As measured, ZnGeN2 (Pna21) has a band gap of 3.3 eV (orthorhombic, direct) and a band gap of 3.4 eV (photoluminescence).
Task: estimate the r2SCANh result for orthorhombic zinc germanium nitride.
Answer: calculated Eg (direct) 3.13 eV, calculated band gap with SOC 3.13 eV and density 6.12 g/cm³

Task: estimate the r2SCAN result for Ba2Mg6Sn3 in P-62m.
Answer: net magnetization 0.00 μB per atom

Q: What does r2SCAN give for Ca3InP3 in Pnma?
A: The heat of formation is -1.16 eV per atom.

Q: What does r2SCAN give for lanthanum tungsten molybdenum oxide (La₃₆W₅MoO₇₂) in P1̄?
A: The heat of formation is -3.49 eV per atom.

Task: estimate the r2SCAN+U result for an interstitial Zn atom (Znᵢ) in CeMn₂Ge₄O₁₂ in P4/nbm.
Answer: ΔV_rel(Zn_i) 8.6 Å3 and change in total magnetic moment of the cell on adding one Zn atom 0.01 μB

Task: estimate the r2SCAN result for PbTi(BO₃)₂ in R3̄.
Answer: heat of formation -2.58 eV per atom

Q: What does r2SCAN+U give for a neutral O vacancy defect (Vac_O) in lithium uranium oxide (Li₃UO₄) in I4/mmm (O-rich)?
A: The formation enthalpy is 5.84 eV.

Q: What does r2SCAN0 give for Sr7LuZr8(BO3)16 in P1 (remark: the magnetic order is undecided)?
A: The net magnetization is 0.01 μB per atom.

Q: What does r2SCAN give for intermetallic FeCo₃Al₂ in P4/mmm?
A: The mean atomic volume is 11.4 Å3/atom.

Q: What does r2SCAN give for Pr4Rh7Sb6 in Im-3m?
A: The density is 9.40 g/cm³, the energy above the lowest-energy combination of other phases is 26 meV/atom and the electronic density of states at the Fermi level N(EF) is 0.52 per eV per atom.

Q: What does r2SCAN give for bismuth cobalt oxide (BiCo₂O₆) in P4₂/mnm?
A: The heat of formation is -0.99 eV per atom.

Q: What does r2SCAN give for copper manganese telluride (Cu₄MnTe₄) in C2/m (remark: the magnetic order is undecided)?
A: The maximum local magnetic moment is 4.32 μB, the net magnetization is 0.24 T, the magnitude of the spin polarisation P at the Fermi energy is 22 % and the energy gain of the FM state over the most stable alternative spin configuration is 6 meV per magnetic atom.

Task: estimate the r2SCAN result for Ti8V24BC8 in Pm (no spin).
Answer: density 5.82 g/cm³, energy of cohesion 5.62 eV per atom and electronic density of states at the Fermi level N(EF) 0.663 per eV per atom

Task: estimate the r2SCAN result for Dy3Ni4Sn4 in Immm.
Answer: density 9.27 g/cm³, energy above the lowest-energy combination of other phases 46 meV/atom and electronic density of states at the Fermi level N(EF) 0.66 per eV per atom

Q: What does r2SCAN give for the (112̄0) facet of calcium lanthanum tin oxide (CaLa₂SnO₆) in R3̄?
A: The surface energy per unit area is 1.03 J/m2.

Q: What does r2SCAN give for CdAlAsS in R3m?
A: The bulk modulus K is 68 GPa.

Q: What does r2SCAN give for the (111) surface of Cu2HfSn in Fm-3m?
A: The workfunction is 4.79 eV.

Task: estimate the r2SCAN result for Ca3Co4Ga4 in I-43m.
Answer: maximum local magnetic moment 1.37 μB, net magnetization 0.00 T, magnitude of the spin polarisation P at the Fermi energy 0.00 % and energy gain of the FM state over the most stable alternative spin configuration -57 meV per magnetic atom

Task: estimate the r2SCAN result for scandium silicide (Sc₅Si₆) in Cmcm.
Answer: heat of formation -0.76 eV per atom

Q: What does HSE06 give for strontium titanium tin oxide (Sr₇Ti₁₂SnO₃₂) in Cm?
A: The heat of formation is -3.15 eV per atom.

Task: estimate the r2SCAN result for gallium tin ruthenium fluoride (Ga₇Sn₈RuF₄₀) in P1̄.
Answer: mean atomic volume 14.0 Å3/atom

Task: estimate the r2SCAN result for the (112̄2) facet of ruthenium boride (Ru₂B₃) in P6₃/mmc.
Answer: workfunction 4.69 eV

Task: estimate the r2SCAN result for an interstitial Cu atom (Cuᵢ) in aluminum silicide (Al₄Si) in I4/m (remark: sensitive to the k-mesh, with the framework broken).
Answer: interstitial copper binding energy -1.28 eV

Task: estimate the r2SCAN result for the (311) surface of Zr6Ni7Al16 in Fm-3m (no spin).
Answer: surface energy per unit area 2.04 J/m2

Q: What does r2SCAN give for FeCo4Ga in P3m1?
A: The bulk modulus K is 186 GPa.

Q: What does r2SCAN+D4 give for zirconium selenide (ZrSe₅) in Cmcm?
A: The density is 5.05 g/cm³, the energy above the lowest-energy combination of other phases is 35 meV/atom and the electronic density of states at the Fermi level N(EF) is 0.00 per eV per atom.

Q: What does r2SCAN+rVV10 give for cesium telluride (Cs₂Te₂) in P6₃/mmc?
A: The net magnetization is 0.00 μB per atom.

Q: What does r2SCAN+rVV10 give for a neutral O vacancy defect (Vac_O) in praseodymium aluminate in R3̄c (remark: 4f moments left out)?
A: The change in total supercell magnetisation on introducing a vacancy is 0.00 μB.

Q: What does r2SCAN give for Ti2Co3Pt3 in Pmmm?
A: The G-modulus is 119 GPa and the E-modulus is 300 GPa.

Task: estimate the r2SCAN result for monoclinic potassium hexabromostannate.
Answer: G-modulus 5 GPa and E-modulus 12 GPa

Task: estimate the r2SCAN result for Zr₄BN₂ in P4₁22.
Answer: density 6.45 g/cm³, energy above the lowest-energy combination of other phases 54 meV/atom, energy of cohesion 6.85 eV per atom and electronic density of states at the Fermi level N(EF) 0.30 per eV per atom

Q: What does r2SCAN give for the (102̄) facet of palladium selenide (Pd₇Se₂) in P2₁/c (slab: large)?
A: The Ead of S using r²SCAN is -1.13 eV.